| compound | space group | system | theory | remark | result |
|---|---|---|---|---|---|
| gas-phase DI process e⁻ + Rh(C2H4)2 → 2e⁻ + Rh(C2H4)⁺ + C2H4 | - | - | r2SCAN-D4//ωB97X-D3(BJ) | not checked against measurements | Eth (thermochemical, 0 K) 8.82 eV |
| the gas-phase dissociative electron attachment e⁻ + Me2C=CH2 → CH3CCH2 + CH3⁻ | - | parent molecule: isobutene | CCSD(T)//ωB97X-D3(BJ) | not checked against measurements | Eth (thermochemical, 0 K) 4.15 eV |
| the reaction IrF6* + Si* → IrF5* + SiF* on Ir(211) | - | - | rev-vdW-DF2 | - | length of the breaking Ir-F bond in the transition state 2.37 Å; forming F-Si bond distance at the TS 2.42 Å; transition-state imaginary-mode wavenumber with immobile slab atoms, sign dropped 194 cm⁻¹; transition-state net Bader charge of the adsorbate -0.44 e; zero-point energy contribution to the forward activation barrier -0.04 eV |
| protonolysis reaction MoCl4(g) + HCOOH(g) → Mo(HCOO)Cl3(g) + HCl(g) | - | - | ωB97X-D3(BJ) | - | Mo-O distance (new bond, first product) 1.99 Å; MBO of the newly formed Mo–O bond in product 1 1.08; Hirshfeld partial charge on the Mo atom of the first product 0.67 e; H–Cl internuclear separation for the new bond in the second-listed product 1.28 Å; Mayer bond order (MBO) of the newly formed H–Cl bond in the second product 0.99 |
| gas-phase dissociative ionization e⁻ + IrMeF3 → IrF3⁺ + CH3 + 2 e⁻ | - | - | PBE0-D3(BJ)//ωB97X-D3(BJ) | not checked against measurements; includes a large, rough spin-orbit shift; a ground state's spin is unsure | Eth (thermochemical, 0 K) 12.94 eV |
| polar orthorhombic (Pca21) Hf0.75Zr0.25O2 | - | stress-free, one quasi-random Hf24Zr8O64 cell, single domain, axis 1 the long one and 3 along the polarization as counted from fluorite | PBEsol | not checked against measurements | elastic modulus C11 388 GPa; elastic modulus C22 394 GPa; elastic modulus C33 383 GPa; elastic modulus C23 130 GPa; elastic modulus C13 118 GPa; elastic modulus C12 153 GPa |
| C (carbon) | Fd-3m, cubic | Co interstitial defect (Co_i), charge -1, no free-carrier scattering, 1e20 defects/cm³ | HSE06 (partly with r2SCAN force constants) + T-matrix and Boltzmann transport | the same calculation in r2SCAN missed its lab check on dopants that give free carriers; from a small supercell, whose images affect the defect strongly | 200 K lattice thermal conductivity 722 W/(m·K); 400 K lattice thermal conductivity 386 W/(m·K); 600 K lattice thermal conductivity 349 W/(m·K) |
| ZnS | P63mc | extrinsic stacking fault on (0001), repeated every 53 Å | r2SCAN | not checked against measurements; a shift away from the gap comes only from the repetition | computed decrease in band gap 0.019 eV; ΔE_VBM (E_VBM minus that of the perfect crystal) -0.001 eV; E_CBM − E_CBM(perfect crystal) -0.020 eV |
| HfO2 (hafnium oxide) | P4_2/nmc, tetragonal | substitutional Sc impurity at the Hf site (Sc_Hf) | HSE06 | not checked against measurements | most positive stable charge state 1 e; lower end of the stable charge-state range -1 e |
| zinc-blende gallium antimonide | F-43m, cubic | As interstitial defect (As_i), in the growth that favours it most, with chemical potentials relative to the elements of -0.46 eV for As | r2SCAN+rVV10 with HSE06 band edges | an unsure finite-size correction; a lower state may be missing; not checked against measurements | energy of formation for net charge +1 with the electron chemical potential at the VBM 2.80 eV; energy of formation for net charge -1 with the electron chemical potential at the VBM 3.83 eV; energy of formation for net charge -2 with the electron chemical potential at the VBM 5.36 eV; energy of formation for net charge -3 with the electron chemical potential at the VBM 6.41 eV; formation energy (EF = Eg/2) 3.24 eV |
| Cu(100) with 3.9×10¹⁴ cm⁻² Cl adsorbed on the terrace | - | etch step *CuCl + *Cl → CuCl2(g) (the Cu is an adatom, and takes Cl from the terrace), 1.01 nm² cell | rev-vdW-DF2//r2SCAN+rVV10 | not checked against measurements | reaction energy with the products still adsorbed -0.13 eV |
| H interstitial in amorphous In-Ga-Zn-O (In:Ga:Zn = 1:2:1) | - | charge -1, as a hydroxyl whose O is bonded to Ga at 1.90 Å, Zn at 2.13 Å, Zn at 2.18 Å, with the next O 2.14 Å from H | r2SCAN | a learned potential made the glass; this method's wavenumbers just missed their lab check | harmonic O-H stretching frequency 3519 cm⁻¹; R_O-H 0.978 Å; QB(H) 0.61 e |
| LiPd2Sn | Fm-3m | r2SCAN structure | r2SCAN with spin–orbit coupling + Boltzmann transport with a constant mean free path | the same calculation in r2SCAN missed its lab check; the lattice has imaginary phonons at 295 K in one or more functionals | effective carrier density derived from the magnitude of the averaged Hall coefficient at 295 K 114 ×10²² cm⁻³; Hall mobility per nm of mean free path at 295 K 0.0662 cm2/V·s |
| non-crystalline InGaZnO4 | - | O atom (bonded to 2 In and 1 Ga; 3.16 Å from the defect) at an O vacancy holding two H (charge +2; as one H on metal and a hydroxyl; the missing O was bonded to 1 In, 1 Ga and 1 Zn; nearest metals Zn at 1.9 Å, Ga at 2.0 Å, In at 2.5 Å, Ga at 2.7 Å and Ga at 3.1 Å) | r2SCAN | such values missed their lab check; a learned potential made the glass | ¹⁷O QCC (C_Q) 5.53 MHz; ηQ 0.41 |
| amorphous Si3N4 surface with 4.3 NH2 nm⁻² and 4.3 NH nm⁻² | - | HfCl4 adsorbed on a full inhibitor layer of benzoic acid (bound by PhCOOH + NH2* → C7H5O2* + NH3; 4.3 per nm²), 1.16 nm² cell | optB88-vdW//r2SCAN+rVV10 | not checked against measurements; one patch of a glass that a learned potential made; the slab has a lower form | non-dissociative adsorption energy (negative if bound) -0.54 eV |
| N on O's site in amorphous In-Ga-Zn oxide (In:Ga:Zn = 2:1:2) | - | at an O site originally bonded to Zn at 2.03 Å, Zn at 2.08 Å, In at 2.11 Å, In at 2.25 Å | r2SCAN | a learned potential made the glass; not checked against measurements, and a related check on crystals missed; a single hole may be bound too weakly; one site in one model; in a larger cell the conduction band may take its electrons | correlation energy U 0.07 eV |